Calculated properties

[r2SCAN+rVV10] amorphous In–Si–As–Se (14 at.% In, 19 at.% Si, 7 at.% As and 60 at.% Se) (remark: a learned potential made the glass): ⟨Z*⟩ of As = 0.56 e, ⟨Z*⟩ of In = 2.72 e, ⟨Z*⟩ of Se = -1.43 e, ⟨Z*⟩ of Si = 2.28 e
[r2SCAN+rVV10] amorphous titanium hafnium oxide (Hf/(Ti+Hf) = 0.22) (remark: a learned potential made the glass): ⟨Z*⟩ of Hf = 5.43 e, ⟨Z*⟩ of O = -2.64 e, ⟨Z*⟩ of Ti = 5.20 e
[r2SCAN+rVV10] amorphous Ge–Se (47 at.% Ge and 53 at.% Se) (remark: a learned potential made the glass): ⟨Z*⟩ of Ge = 2.22 e, ⟨Z*⟩ of Se = -1.96 e
[r2SCAN+rVV10] amorphous Ge23Te44Se33 (remark: a learned potential made the glass): ⟨Z*⟩ of Ge = 2.37 e, ⟨Z*⟩ of Se = -1.41 e, ⟨Z*⟩ of Te = -0.16 e
[r2SCAN+rVV10] amorphous B0.544N0.456:H (32 at.% H, mass density 2.618 g cm⁻³) (remark: a learned potential made the glass; the glass is under strong stress): ⟨Z*⟩ of B = 1.59 e, ⟨Z*⟩ of H = 0.07 e, ⟨Z*⟩ of N = -1.95 e
[r2SCAN+rVV10] amorphous Al38Zr24Ta21Nb17 oxide (remark: a learned potential made the glass): ⟨Z*⟩ of Al = 3.12 e, ⟨Z*⟩ of Nb = 5.69 e, ⟨Z*⟩ of O = -2.30 e, ⟨Z*⟩ of Ta = 5.93 e, ⟨Z*⟩ of Zr = 5.12 e
[r2SCAN+rVV10] amorphous Si-B-O-N (cation ratio Si:B = 81:19, N/(N+O) = 0.68) (remark: a learned potential made the glass): ⟨Z*⟩ of B = 2.08 e, ⟨Z*⟩ of N = -2.25 e, ⟨Z*⟩ of O = -1.91 e, ⟨Z*⟩ of Si = 3.28 e
[r2SCAN+rVV10] amorphous Ge34Se43Te23 (remark: a learned potential made the glass): ⟨Z*⟩ of Ge = 2.25 e, ⟨Z*⟩ of Se = -1.45 e, ⟨Z*⟩ of Te = -0.59 e
[r2SCAN+rVV10] amorphous Si–Se (33 at.% Si and 67 at.% Se) (remark: a learned potential made the glass): ⟨Z*⟩ of Se = -1.05 e, ⟨Z*⟩ of Si = 2.13 e
[r2SCAN+rVV10] amorphous Si0.71Al0.29Ox (remark: a learned potential made the glass): ⟨Z*⟩ of Al = 2.68 e, ⟨Z*⟩ of O = -1.63 e, ⟨Z*⟩ of Si = 3.18 e
[r2SCAN+rVV10] amorphous P8Se92 (remark: a learned potential made the glass): ⟨Z*⟩ of P = 1.45 e, ⟨Z*⟩ of Se = -0.13 e
[r2SCAN+rVV10] amorphous Mg0.45Hf0.31Zr0.24Ox (remark: a learned potential made the glass): ⟨Z*⟩ of Hf = 4.71 e, ⟨Z*⟩ of Mg = 2.11 e, ⟨Z*⟩ of O = -2.32 e, ⟨Z*⟩ of Zr = 4.89 e
[r2SCAN+rVV10] amorphous Sb35Ge15Se50 (remark: a learned potential made the glass): ⟨Z*⟩ of Ge = 2.24 e, ⟨Z*⟩ of Sb = 1.96 e, ⟨Z*⟩ of Se = -2.08 e
[r2SCAN+rVV10] amorphous Si-La-B-O-N (cation ratio Si:La:B = 71:21:8, N/(N+O) = 0.67) (remark: a learned potential made the glass): ⟨Z*⟩ of B = 1.91 e, ⟨Z*⟩ of La = 4.00 e, ⟨Z*⟩ of N = -2.47 e, ⟨Z*⟩ of O = -2.12 e, ⟨Z*⟩ of Si = 3.20 e
[r2SCAN+rVV10] amorphous B58Na18Si18Zn6 oxide (remark: a learned potential made the glass): ⟨Z*⟩ of B = 2.17 e, ⟨Z*⟩ of Na = 1.10 e, ⟨Z*⟩ of O = -1.56 e, ⟨Z*⟩ of Si = 3.15 e, ⟨Z*⟩ of Zn = 1.98 e
[r2SCAN+rVV10] amorphous In–Ge–Se (17 at.% In, 15 at.% Ge and 68 at.% Se) (remark: a learned potential made the glass): ⟨Z*⟩ of Ge = 2.53 e, ⟨Z*⟩ of In = 2.90 e, ⟨Z*⟩ of Se = -1.28 e
[r2SCAN+rVV10] amorphous Hf-Zr-O-N (cation ratio Hf:Zr = 53:47, N/(N+O) = 0.25) (remark: a learned potential made the glass): ⟨Z*⟩ of Hf = 4.96 e, ⟨Z*⟩ of N = -3.29 e, ⟨Z*⟩ of O = -2.67 e, ⟨Z*⟩ of Zr = 5.11 e
[r2SCAN+rVV10] amorphous Si–As–Se (32 at.% Si, 24 at.% As and 44 at.% Se) (remark: a learned potential made the glass): ⟨Z*⟩ of As = -0.11 e, ⟨Z*⟩ of Se = -1.27 e, ⟨Z*⟩ of Si = 1.84 e
[r2SCAN+rVV10] amorphous Ge–Sb–Se–S (14 at.% Ge, 20 at.% Sb, 50 at.% Se and 16 at.% S) (remark: a learned potential made the glass): ⟨Z*⟩ of Ge = 2.58 e, ⟨Z*⟩ of S = -1.74 e, ⟨Z*⟩ of Sb = 2.77 e, ⟨Z*⟩ of Se = -1.31 e
[r2SCAN+rVV10] amorphous Ge–Se–S (11 at.% Ge, 81 at.% Se and 8 at.% S) (remark: a learned potential made the glass): ⟨Z*⟩ of Ge = 2.34 e, ⟨Z*⟩ of S = -0.81 e, ⟨Z*⟩ of Se = -0.24 e
[r2SCAN+rVV10] amorphous Sn0.46In0.27Hf0.16Ga0.11Ox (remark: a learned potential made the glass): ⟨Z*⟩ of Ga = 3.12 e, ⟨Z*⟩ of Hf = 4.84 e, ⟨Z*⟩ of In = 3.38 e, ⟨Z*⟩ of O = -2.16 e, ⟨Z*⟩ of Sn = 4.08 e
[r2SCAN+rVV10] amorphous Hf-La-O-N (cation ratio Hf:La = 60:40, N/(N+O) = 0.46) (remark: a learned potential made the glass): ⟨Z*⟩ of Hf = 4.44 e, ⟨Z*⟩ of La = 4.20 e, ⟨Z*⟩ of N = -3.23 e, ⟨Z*⟩ of O = -2.72 e
[r2SCAN+rVV10] amorphous As–Se–S (45 at.% As, 35 at.% Se and 20 at.% S) (remark: a learned potential made the glass): ⟨Z*⟩ of As = 1.52 e, ⟨Z*⟩ of S = -1.42 e, ⟨Z*⟩ of Se = -1.12 e
[r2SCAN+rVV10] amorphous Ge–P–Se–S (23 at.% Ge, 7 at.% P, 39 at.% Se and 31 at.% S) (remark: a learned potential made the glass): ⟨Z*⟩ of Ge = 2.42 e, ⟨Z*⟩ of P = 1.65 e, ⟨Z*⟩ of S = -1.23 e, ⟨Z*⟩ of Se = -0.74 e